Computed values

p(2×1)-O/Mo(110) (0.5 ML, threefold hollow), surface Mo atom (bonded to O and 10 Mo, and to C and In of the adsorbate; 1.1 Å below the adsorbate-free surface's top heavy atom) beside reacted InMe3 (split into CH3In (on Mo) and 2 × CH3 (on Mo)), 0.89 nm⁻² coverage by PBEsol ΔSCF on r²SCAN+rVV10 geometries (remark: its lab check passed, but had no case like this; other products may be lower) => Mo 3d5/2 core-level binding energy relative to EF (calibrated against one experimental peak) 228.04 eV, Mo 3d5/2 BE shift from the substrate signal 0.15 eV